Calculated properties

Task: estimate the HSE06-D3(BJ)//r2SCAN+rVV10 result for the reaction La* + 3 Cl* + 2 NMe3(g) → La vacancy + LaCl3(NMe3)2(g) at a top La atom (originally bonded to 8 Cl) on LaCl3(10-10) (1.96 nm² cell) (remark: not checked against measurements).
Answer: net reaction energy per atom removed 2.42 eV

Task: estimate the RPBE + harmonic transition-state theory on rescaled rev-vdW-DF2 geometries and vibrations result for near-surface diffusion of N deeper into Al/Ni-terminated NiAl(110) (most weakly bound atom of a 10.0 atoms/nm² N adlayer (7 per cell), the rest remaining adsorbed, from its most stable subsurface site within 2.15 Å of the surface to its most stable site at a depth of 2.15–4.3 Å) (remark: not checked against measurements; the layer reconstructs the surface, and other reconstructions may be lower).
Answer: log10 of the rate coefficient in 1/s at 200 °C 9.6, log10 of the rate coefficient in 1/s at 300 °C 10.2 and log10 of the rate coefficient in 1/s at 400 °C 10.6

Q: What does DFT-r2SCAN give for the Cl-H pair (Cl_C–H_i) in 4H-carborundum (C site with quasi-cubic stacking, spin magnetic moments of 1 μB in the +1 charge state and 0 μB in the 0 charge state, with the 0 state in a metastable atomic configuration) (remark: depends on the cell's size; this method missed its lab check)?
A: The trap level Et − Ev (+/0) is 2.28 eV and the trap depth Ec − Et (+/0) is 0.33 eV.

Task: estimate the HSE06 ΔSCF on r2SCAN geometries result for an In atom (with a share of the trapped electrons; neighbours O at 2.17, 2.17, 2.25 and 2.33 Å; nearest metal In at 2.91 Å; 2.66 Å from the defect) at an O vacancy holding one H (charge -1; as H on metal; the missing O was bonded to 3 In and 1 Ga; nearest metals In at 1.9 Å, In at 2.0 Å, Ga at 2.1 Å, In at 2.7 Å and Ga at 3.7 Å) in a-In-Ga-O (cation ratio In:Ga = 3:1) (remark: not checked against measurements; a learned potential made the glass; it may ionize in a larger cell; metals trap two of the electrons, and in HSE06 such forms are almost never as stable as charge +1; without the cell's charged background, about 0.2 eV higher per unit of positive charge).
Answer: In 3d core-level binding energy shift relative to the In average in the defect-free film -0.39 eV

Q: What does r2SCAN on r2SCAN+rVV10 geometries give for an O atom (in a molecule with no bond to the surface; bonded to H and C; accepting an H bond from O, donating an H bond to O) of intact adsorbed MeOH on TiN(111) with a mixed O/OH termination (O:OH = 2:1) filling all sites of the next N layer (coverage = 1.08/nm2) (remark: an idealized termination; the hole is probably overscreened in this small cell)?
A: The Bader charge of O with the core hole (hole charge included) is -0.76 e and the Bader electrons gained by the adsorbate upon core-hole creation (overestimates the charge transfer) is 0.31.

Q: What does r2SCAN-D4//ωB97X-D3(BJ) give for the ligand-exchange pathway from CoCl2 + SiH2Cl2 to CoHCl + SiHCl3 in the gas phase (remark: not checked against measurements; the saddle lies below the separated products)?
A: The enthalpic barrier on the quartet potential energy surface at 298 K with respect to infinitely separated reactants is 36.8 kJ mol⁻¹.

Task: estimate the HSE06-D3(BJ)//r2SCAN+rVV10 result for the reaction Si-H* + InMe2(dmp) → Si-InMe(dmp)* + CH4 (ligand exchange on a hydrogen-ended surface; dmp = 3-dimethylaminopropyl) on Si(100)-2×1 fully terminated by H–Si–Si–H dimers (A_cell = 1.18 nm²) (remark: its k-points omit Γ, so the gap may be too wide).
Answer: theoretical thin-slab Eg including surface states prior to reaction 2.12 eV, vacuum-aligned highest occupied eigenvalue of the initial slab -5.50 eV, slab LUMO energy relative to vacuum before the reaction step -3.38 eV, theoretical transition-state bandgap of the thin slab with surface states included 2.04 eV, theoretical band gap of the thin slab after the reaction step (surface states included, any gas-phase product removed) 2.12 eV and energy of the slab's highest occupied state with respect to vacuum after reaction and desorption of any gaseous byproduct -4.62 eV

Q: What does DD-r2SCAN + one-dimensional multiphonon theory with HSE06 coupling give for the Li-Mg pair (Li_Ga–Mg_Ga) in GaN (gallium(III) nitride) (overall spin moment 2 μB when the defect charge is +1, 1 μB when it is 0) (remark: the same atoms are lower as another defect; from an extrapolated curve; other routes probably dominate; such values missed their lab check badly, and real capture can be far faster)?
A: The direct NMP hole capture cross section, 300 K, charge state 0 is 1.4e-16 cm².